Lu₃NiGa₂In₃ (P6̄2m, #189) by OFR2 (remark: doubtful: it includes the strain energy of another functional's geometry) → E_f -0.6 eV/atom
LuAu4 (C2/m) by r2SCAN meta-GGA (remark: doubtful: it includes the strain energy of another functional's geometry) → E_f -0.6 eV/atom
Zr3Pd5 (P4/mmm) by r2SCAN meta-GGA → E_f -0.8 eV/atom
SbNi8CuSn2 (P3m1) by DFT (PBEsol) → E_f -0.1 eV/atom